At the B3LYP level, Cd$_{11}$Ga(CN$_{2}$)$_{12}$ (C2/m, no. 12) shows a net moment of 0.0 μB per atom. At the DFT-PBEsol level, ScPtSi (Pnma, no. 62) shows a net moment of 0.0 μB per atom. At the DFT-r2SCAN level, Fe$_{7}$Pd$_{6}$ (Pbam, no. 55) shows a net moment of 1.7 μB per atom. At the DFT-HSE06 level, La$_{7}$LuTi$_{8}$Sb$_{8}$O$_{48}$ (P312, no. 149) shows a net moment of 0.0 μB per atom. At the r²SCAN+rVV10 level, As$_{2}$Se$_{2}$S (Pnma, no. 62) shows a net moment of 0.0 μB per atom. According to DFT-r2SCAN, Ba$_{2}$N (dibarium nitride) (R$\bar{3}$m, no. 166) has a net moment of 0.0 μB per atom. At the PBE0 level, Ba$_{7}$Cr(O$_{2}$)$_{8}$ (Cm, no. 8) (remark: the magnetic order is undecided) shows a net moment of 0.2 μB per atom. According to DFT-r2SCAN, Bi$_{3}$TaO$_{7}$ (P$\bar{1}$, no. 2) has a net moment of 0.0 μB per atom. According to DFT-r2SCAN, InGaAl2O6 (indium gallium aluminum oxide) (Pna21) has a net moment of 0.0 μB per atom. According to DFT-r2SCAN, Ti2GaO (P63/mmc) (remark: the magnetic order is undecided) has a net moment of 0.0 μB per atom. At the r²SCAN+rVV10 level, Tl$_{2}$PdBr$_{4}$ (P4/mmm, no. 123) shows a net moment of 0.0 μB per atom. At the r²SCAN+rVV10 level, Mg$_{2}$ZnSeS$_{2}$ (Cmc2$_{1}$, no. 36) shows a net moment of 0.0 μB per atom. At the rev-vdW-DF2 level, MgIn$_{2}$S$_{4}$ (magnesium thioindate) (R$\bar{3}$m, no. 166) shows a net moment of 0.0 μB per atom. At the HSE06+D3 level, InSiSe3 (R-3) shows a net moment of 0.0 μB per atom. According to DFT-r2SCAN, fergusonite lanthanum orthoniobate (C2/c, no. 15) has a net moment of 0.0 μB per atom. At the r²SCAN+rVV10 level, CuZnGaSe$_{3}$ (C222$_{1}$, no. 20) shows a net moment of 0.0 μB per atom. According to r²SCAN+rVV10, Hg$_{3}$CdSe$_{4}$ (Pmn2$_{1}$, no. 31) has a net moment of 0.0 μB per atom. At the DFT-r2SCAN level, RbCuSn$_{3}$ (I4mm, no. 107) shows a net moment of 0.0 μB per atom. At the DFT-r2SCAN level, Hf7As4 (C2/m) (remark: the magnetic order is undecided) shows a net moment of 0.1 μB per atom. At the DFT-r2SCAN level, Pd$_{3}$Se$_{4}$ (Cmcm, no. 63) shows a net moment of 0.0 μB per atom. At the DFT-HSE06 level, Ba$_{3}$Sb$_{2}$O$_{6}$ (P$\bar{1}$, no. 2) shows a net moment of 0.0 μB per atom. According to r²SCAN+rVV10, Ag$_{2}$Ga$_{2}$TeS$_{3}$ (C2, no. 5) has a net moment of 0.0 μB per atom. According to DFT-r2SCAN, TbTh$_{31}$ (Pm$\bar{3}$m, no. 221) (remark: 4f moments left out) has a net moment of 0.0 μB per atom. At the vdW-DF-cx level, Bi$_{2}$O$_{2}$Se (bismuth oxyselenide) (I4/mmm, no. 139) shows a net moment of 0.0 μB per atom. At the r²SCAN+rVV10 level, SrRh$_{3}$Zn$_{2}$ (P6/mmm, no. 191) shows a net moment of 0.0 μB per atom. According to DFT-HSE06, La2OSe2 (P21/c) has a net moment of 0.0 μB per atom. At the DFT-r2SCAN level, BaNiAs2 (Cmcm) shows a net moment of 0.0 μB per atom. According to DFT-r2SCAN, CsAg (Pm$\bar{3}$m, no. 221) has a net moment of 0.0 μB per atom. At the DFT-r2SCAN level, SrIr$_{4}$Ga$_{2}$Ge$_{4}$ (I$\bar{4}$2m, no. 121) shows a net moment of 0.0 μB per atom. At the DFT-r2SCAN level, Cu2HgSiTe2S2 (C2) shows a net moment of 0.0 μB per atom. According to DFT-r2SCAN, NpNi$_{4}$As$_{2}$ (P4$_{2}$/mnm, no. 136) has a net moment of 0.0 μB per atom. At the r²SCANh level, Cu$_{8}$TiGe$_{7}$O$_{8}$N$_{8}$ (Cm, no. 8) shows a net moment of 0.0 μB per atom.